Computed values

With r2SCAN, we obtain for an O atom (bonded to 3 In and 1 Zn; 3.48 Å from the defect) at an O vacancy holding one H (charge -1; as H on metal; the missing O was bonded to 2 In and 1 Zn; nearest metals In at 1.9 Å, Zn at 2.2 Å, In at 2.2 Å, Ga at 3.3 Å and Ga at 3.6 Å) in amorphous InGaZnO4 (remark: such values missed their lab check; a learned potential made the glass; it may ionize in a larger cell; metals trap two of the electrons, and in HSE06 such forms are almost never as stable as charge +1; includes a lasting rearrangement of the glass) a quadrupole coupling C_Q of ¹⁷O of -2.47 MHz and a field-gradient asymmetry η of 0.85.